An I substitutional on Se (I_{Se}) (site 2 of 5) in Sn4S3Se5 (P3m1) (substitution level 1/15) was studied in r²SCAN+D3(BJ) (remark: doubtful), where its substitution energy equals 0.27 eV.
A Sb substitutional on Si (Sb_{Si}) in A15 trimolybdenum silicide (Pm-3n) (substitution level 1/8) was studied in hybrid DFT (HSE06) (remark: doubtful: it includes the strain energy of another functional's geometry), where its substitution energy equals 1.88 eV.
Within DFT (LDA), a Bi substitutional on S (Bi_{S}) (site 3 of 6) in Sb3AsS6 (P2_1/m) (substitution level 1/24) (remark: doubtful: it includes the strain energy of another functional's geometry) is found to have a substitution energy of 1.31 eV.
Within r²SCAN+D3(BJ), an In substitutional on Mo (In_{Mo}) in majindeite (Mo3Mg2O8) (substitution level 1/6) (remark: doubtful: it includes the strain energy of another functional's geometry) is found to have a substitution energy of 2.52 eV.
Within hybrid DFT (HSE06), a Fe substitutional on Zr (Fe_{Zr}) in polar orthorhombic zirconia (substitution level 1/8) is found to have a substitution energy of 8.24 eV.
Within DFT (PBEsol), an Al substitutional on Ni (Al_{Ni}) in Ni2BaAs2O8 (R-3) (substitution level 1/8) is found to have a substitution energy of -4.62 eV.
Within DFT (r2SCAN), O substituting for N (site 1 of 3) in VW5N6 (P-6m2) (1 in 24) is found to have a substitution energy of -0.38 eV.
An In substitutional on Zn (In_{Zn}) in Ga2ZnMg5 (P6_3/mmc) (substitution level 1/6) was studied in DFT (r2SCAN), where its substitution energy equals 0.38 eV.
Within r²SCAN+SOC, a Ta substitutional on Al (Ta_{Al}) (6-fold site) in Al3Cu2 (P-3m1) (substitution level 1/27) (remark: doubtful: it includes the strain energy of another functional's geometry) is found to have a substitution energy of 2.07 eV.
Within r²SCAN+rVV10, a Ge substitutional on Sn (Ge_{Sn}) in SnIn2ZnO6 (R3) (substitution level 1/7) (remark: doubtful: it includes the strain energy of another functional's geometry) is found to have a substitution energy of 0.20 eV.
A Pd substitutional on Rh (Pd_{Rh}) in Rh3Ca2P (R-3m) (substitution level 1/12) was studied in MACE-MPA-0 (machine-learned potential), where its substitution energy equals -0.20 eV.
A Br substitutional on Pb (Br_{Pb}) (site 2 of 2) in red lead (Pbam) (substitution level 1/12) was studied in hybrid DFT (HSE06), where its substitution energy equals 3.83 eV.
Mg substituting for Ag in a sheet of Ag2TcBr6 (1 in 8) was studied in MS-B86bl (remark: doubtful: it includes the strain energy of another functional's geometry), where its substitution energy equals -3.53 eV.
Within SevenNet-0 (machine-learned potential), a B substitutional on C (B_{C}) (next to 4 Si) in Ge7Si7C2 (P1) (substitution level 1/4) is found to have a substitution energy of -1.03 eV.
A Ca substitutional on Mg (Ca_{Mg}) in magnesium metasilicate ilmenite (substitution level 1/8) was studied in DFT (r2SCAN) (remark: doubtful), where its substitution energy equals 0.38 eV.
Within vdW-DF3-opt2, a Sb substitutional on Te (Sb_{Te}) in Ga2CuAgSe2Te2 (C2) (substitution level 1/10) (remark: doubtful: it includes the strain energy of another functional's geometry) is found to have a substitution energy of 0.87 eV.
Within hybrid DFT (HSE06), a Zn substitutional on Ni (Zn_{Ni}) in Ni4PtMo (F-43m) (substitution level 1/16) is found to have a substitution energy of -0.59 eV.
An As substitutional on S (As_{S}) in Hg2CdSSe2 (Cm) (substitution level 1/6) was studied in DFT (PBEsol), where its substitution energy equals 1.63 eV.
Within DFT (PBEsol), a Si substitutional on vanadium (Si_{V}) in Rh3V (Pm-3m) (substitution level 1/8) is found to have a substitution energy of -0.33 eV.
A Hg substitutional on Al (Hg_{Al}) (site 2 of 2) in AlGa2N3 (Pm) (substitution level 1/8) was studied in MACE-MPA-0 (machine-learned potential), where its substitution energy equals 6.40 eV.
In substituting for Sn in ScAgSn (P63mc) (1 in 12) was studied in BEEF-vdW (remark: doubtful: it includes the strain energy of another functional's geometry), where its substitution energy equals 0.51 eV.
Within TM, a Nb substitutional on Ta (Nb_{Ta}) in FeTa (Pm-3m) (substitution level 1/16) (remark: doubtful: it includes the strain energy of another functional's geometry) is found to have a substitution energy of 0.22 eV.
Within hybrid DFT (HSE06), a Bi substitutional on Te (Bi_{Te}) in Zn3MgSe3Te (P3m1) (substitution level 1/4) (remark: doubtful: it includes the strain energy of another functional's geometry) is found to have a substitution energy of 2.18 eV.
Within PET-MAD-S 1.6 (machine-learned potential), a Si substitutional on Ge (Si_{Ge}) in Fe2ThGe2 (I4/mmm) (substitution level 1/10) is found to have a substitution energy of -0.59 eV.